At the r²SCAN level, cubic AlAs (aluminum arsenide) in F-43m (stretched equally in all directions within (111), thickness unconstrained) shows a ΔV/V$_{0}$ at 0.8% biaxial strain of 1.2 %, a ΔV/V$_{0}$ at 2% biaxial strain of 3.1 %, a ΔV/V$_{0}$ at 4% biaxial strain of 6.2 %, a ΔV/V$_{0}$ at 6% biaxial strain of 9.5 %, a ΔV/V$_{0}$ at 8% biaxial strain of 12.8 % and a ΔV/V$_{0}$ at 10% biaxial strain of 16.3 %.
According to GGA-PBEsol, the band of the symmetric B-Cl stretch of Cl bonded to B (mixed with the Si-B stretch of B bonded to two Cl and Si; the higher in wavenumber of 2 such; one mode per cell) at the reacting site after the step BCl3(g) → BCl2* + Cl* (at two bonded surface atoms (bare Si and bare Si)) on otherwise hydrogen-covered silicon (110) face (cell covering 1.3 square nanometres) (remark: the product may have lower forms) has a vibrational frequency in the harmonic approximation of 832 cm^-1.
At the r2SCAN ΔSCF on r2SCAN+rVV10 geometries level, an F atom (bonded to Ga of the surface; F-surface Ga 1.76 Å) of reacted NF3 (split into FN (on As and Ga) and 2 × F (on Ga)) on clean (110)-oriented GaAs surface (adsorbate coverage of 0.74 per nm²) (remark: its lab check passed, but had no case like this; other products may be lower) shows a F 1s binding energy (referenced to the vacuum level of the adsorbate-free surface, calibrated to one measured line) of 688.48 eV.
At the r2SCAN ΔSCF on r2SCAN+rVV10 geometries level, an F atom (bonded to C; F-C 1.32 Å; one of 2 alike) of intact adsorbed hexafluoroacetylacetone (enol) on pristine monoclinic HfO$_{2}$(001) (adsorbate coverage of 0.95 per nm²) (remark: not checked against measurements; the surface is metastable, as it has a lower form; at best metastable, as a reacted form is lower; a bond of the surface opens) shows a ΔE$_{B}$(F 1s) vs. F bonded to C in gas-phase Hhfac, mean of 3 alike atoms of -0.27 eV, an initial-state part of the F 1s shift (relative to F bonded to C in gaseous Hhfac, a mean over 3 such atoms) of 0.71 eV and a final-state (screening) part of the F 1s shift (relative to F bonded to C in gaseous Hhfac, a mean over 3 such atoms) of -0.98 eV.
According to DD-r2SCAN, Mg on Ga's site next to a vacancy of Ga in wurtzite GaN in P63mc (net spin 1 μB at charge +1 and 0 μB at charge 0) has an offset ΔQ of the potential energy curve minima for charge states +1 and 0 of 1.87 amu^½ Å and a max. atomic displacement, +1/0 of 0.13 Å.
According to transition-state theory on r2SCAN+rVV10, the ligand transfer F* + HCOOH → HCOO* + HF, which hands HCOO to a top Mg atom (originally bonded to 5 F) on (110) facet of MgF$_{2}$ (simulation cell with a 1.58 nm² cross-section parallel to the surface) (remark: this method missed its lab check on barriers; a lower path may exist) has a log10 of the kinetic constant in s⁻¹ for the adsorbed molecule passing over the barrier at 150 °C of -1.6, a log10 of the kinetic constant in s⁻¹ for the adsorbed molecule passing over the barrier at 250 °C of 1.1 and a log10 of the kinetic constant in s⁻¹ for the adsorbed molecule passing over the barrier at 350 °C of 2.9.
According to r²SCAN, fluorine-doped GeO$_{2}$ in the rutile (P42/mnm) structure (F on 1.04% of O sites, 7.5×10²⁰ F atoms per cm³) (periodic neutral impurities, r2SCAN lattice of the undoped host) (remark: not checked against measurements) has an average linear lattice strain if the cell were allowed to relax of 0.226 %, a lattice strain parallel to c on releasing the cell constraint of 0.279 %, a relative linear expansion perpendicular to c expected on cell optimization of 0.200 %, a linear lattice strain per unit dopant concentration of 3.03 Å³ and a calculated lattice-strain contribution to the doping-induced band gap change of -0.097 eV.
According to harmonic transition-state theory on RPBE//rev-vdW-DF2, N2H4(a) → NH2NH(a) + H(a) on the Mo(321) surface with a preadsorbed bromine density of 6.3 atoms/nm² (1.11 nm² of surface per periodic cell) (remark: the barrier may be too high, as the path starts above the reactants' lowest state; any barrier to entering the layer is left out) has a log10 of the reactive uptake coefficient at 300 °C, excluding site blocking by the layer of -6.2.
According to DD-PBE0, O_i defect in amorphous In-Ga-Zn oxide, cation ratio In:Ga:Zn = 5:1:3 (where the defect of charge 0 is a peroxide species, first O coordinated to Zn at 1.97 Å and In at 2.35 Å, second to In at 2.11 and 2.16 Å, E$_{F}$ at the bottom of the conduction band, with respect to 1/2 O$_{2}$) (remark: a learned potential made the glass; not checked against measurements, and a related check on crystals missed; one site in one model) has an E$_{form}$, charge state -2 of -0.85 eV.
According to HSE06 on r2SCAN geometries, an O atom (bonded to 2 In and 2 Zn; 3.60 Å from the defect) at interstitial H (charge +1; as a hydroxyl; nearest metals Zn at 2.4 Å, In at 2.5 Å, Zn at 2.6 Å, Ga at 2.8 Å and Zn at 3.5 Å) in In-Ga-Zn oxide (amorphous, 1:3:2 metal atomic ratio) (remark: such values missed their lab check; a learned potential made the glass) has a C_Q(¹⁷O) of -1.81 MHz.
According to r2SCAN+rVV10 on rescaled r2SCAN geometries, Br trapped at a vacancy of Au in AuAl2 in Fm-3m (remark: not checked against measurements; the lowest interstitial has a host atom off its site, which may take a high barrier to reach; in the undisturbed crystal it would dissolve less, bind to vacancies much more strongly and perhaps move faster) has a log10 of the vacancy-to-host-atom ratio at which half of the bromine is trapped at 100 °C of -44.1, a log10 of the vacancy-to-host-atom ratio at which half of the bromine is trapped at 400 °C of -24.6 and a log10 of the vacancy-to-host-atom ratio at which half of the bromine is trapped at 800 °C of -15.5.
According to r2SCAN+rVV10, one Cd atom on free-standing monolayer 1T-SnS2 with one S vacancy in the upper face (remark: not checked against measurements; may not be converged; a trap on the path costs more to leave; from below, a trap on the path costs more to leave) has an E$_{b}$(top→bottom) through the sheet, referenced to the landing site of 1.08 eV and an E$_{b}$(bottom→top) through the sheet, referenced to the landing site of 0.79 eV.
According to LAK on r2SCAN geometries, an O atom (bonded to 1 Ga and 2 Zn; 3.81 Å from the defect) at an O vacancy holding one H (charge +1; as H on metal; the missing O was bonded to 2 Ga and 1 Zn; nearest metals Ga at 1.5 Å, Ga at 2.1 Å, Zn at 2.3 Å, Ga at 3.3 Å and Ga at 3.4 Å) in amorphous Ga-Zn oxide (Ga:Zn = 1:1) (remark: such values missed their lab check; a learned potential made the glass) has a C_Q(¹⁷O) of 4.53 MHz.
At the HSE level, Rh on Zr's site in monoclinic ZrO2 in P21/c (charge +2, spin 3/2, about C1 symmetry, nucleus: O with 1 Rh at 2.13 Å and 3 Zr at 2.20 to 2.50 Å, 2.13 Å from the atom with the most spin) (remark: a lower, rearranged state exists) shows an isotropic ¹⁷O hyperfine constant A$_{iso}$ of -4.11 MHz, an anisotropic ¹⁷O hyperfine coupling constant b (A∥ = a + 2b) of -2.11 MHz, a quadrupolar coupling constant χ of oxygen-17 of -4.48 MHz, an EFG asymmetry (V$_{xx}$ − V$_{yy}$)/V$_{zz}$ of 0.25, a ∫(ρ↑ − ρ↓) dV over the atom's Voronoi cell of 0.056 electrons and a N$_{s}$↑ − N$_{s}$↓ in the atom's PAW sphere of 0.002 electrons.
According to r²SCAN, the Sr–H complex (Sr$_\text{La}$–H$_\text{i}$) in rhombohedral lanthanum aluminate in R-3c (ground-state structure at each charge state q) (remark: rough, as the host's stress is far from linear; the pair may not be bound; not checked against measurements) has a relaxation volume ΔV$_{rel}$ of the -2 charge state, Fermi energy at the valence band edge of 6.6 Å³, a defect relaxation volume in charge state -2 at E$_{F}$ = E$_{CBM}$ of 8.5 Å³, a sensitivity of the defect formation energy to biaxial tensile strain in the (001) plane, charge state -2, electron chemical potential at the VBM of -53 meV/%, a dE_f/dε for uniaxial stress ∥ [100] (ε > 0 in tension, q = -2, E$_{F}$ = E$_{VBM}$, min. over orientations) of -138 meV/% and an upper limit over orientations of the formation energy vs. tensile strain slope, uniaxial stress along [100], charge -2, Fermi energy at the valence band edge of 65 meV/%.
At the LDA on PBEsol geometries level, Ti$_{36}$Al$_{24}$C$_{40}$ in the amorphous state (melt-and-quench method) (remark: some light atoms bonded to each other; not fully relaxed; a learned potential made the glass) shows a density of states at the Fermi level of 0.42 states/(eV atom).